Compound  Space group  experimental value  Functional  Remark  ΔH$_f$ [eV per atom]
Mo$_4$S$_2$Se$_5$Te  No. 156  -  HSE06  doubtful: it includes the strain energy of another functional's geometry  -0.4
Ca4La4IrRu  I4/mmm  -  HSE06  -  -0.3
Ga$_4$InP$_3$Sb$_2$  No. 160  -  HSE06  -  -0.3
AsGaInP  No. 160  -  LAK  doubtful: it includes the strain energy of another functional's geometry  -0.4
Hf3TeSe  Cmcm  -  MACE-MPA-0 (machine-learned potential)  doubtful: it includes the strain energy of another functional's geometry  -0.8
Be$_2$N$_3$SbSi$_2$  No. 5  -  PET-OMAD-S (machine-learned potential)  -  -0.6
MoRu2RhAl2  P4mm  -  revTPSS  -  -0.5
TiHfCN  I-4m2  -  r2SCAN  -  -1.5
Ag$_2$CaSe$_4$Si  No. 23  -  LDA  doubtful: it relaxed to a cell whose proportions differ from the given one's by over 8%  -0.7
RuV$_5$  No. 65  -  HSE06  -  -0.3
CaHg$_3$La$_2$  No. 123  -  AM05  -  -0.6
AsCdPd$_5$  No. 123  -  HSE06  doubtful: it includes the strain energy of another functional's geometry  -0.6
Ge$_2$HfV$_2$Zr  No. 107  -  optB88-vdW  doubtful: it includes the strain energy of another functional's geometry  -0.6
H$_5$KNa$_2$Zn  No. 71  -  r2SCAN  -  -0.2
Br$_2$Cs$_2$I$_4$NaRh  No. 12  -  r2SCAN  -  -1.4
BaSr2SnC  P4/mmm  -  LAK  -  0.0
boric oxide-II  -  B2O3 (phase not stated): formation enthalpy = -1264 kJ/mol (298 K)  r2SCAN  -  -2.5
C$_3$HfMoTa  No. 44  -  PET-OMAD-S (machine-learned potential)  -  -0.6
ScV3O6  R3  -  SOGGA  -  -2.6
CuSn  P2/m  -  HSE06  doubtful: it includes the strain energy of another functional's geometry  0.2
Ba$_2$MoO$_4$  No. 139  -  PBEsol  -  -2.6
ZrGe2O6  P-31m  -  LDA  -  -2.6
BiO$_4$Sc  No. 15  -  LDA  doubtful: it includes the strain energy of another functional's geometry  -2.3
CdCsNaSe$_2$  No. 119  -  r²SCAN-L  -  -1.1
NaInO2  I-42d  -  r2SCAN  -  -1.7
InAl3AsSb3  R3m  -  r2SCAN  -  -0.3
gallium(III) arsenate (GaAsO$_4$)  No. 141  GaAsO4 (P3121): formation enthalpy = -240.6 kcal/mol (298 K)  MACE-MPA-0 (machine-learned potential)  -  -1.4
As$_3$Au$_4$Ca$_4$P  No. 42  -  AM05  -  -0.8
C$_2$Ta$_3$  No. 127  -  PBEsol  -  -0.2
Ag$_2$SrZn$_2$  No. 139  -  PBEsol+D3  doubtful: it includes the strain energy of another functional's geometry  -0.2
CoGeTa  No. 186  -  PBEsol  -  -0.5
H$_2$HfSe  No. 31  -  TPSS  doubtful: it includes the strain energy of another functional's geometry  -0.8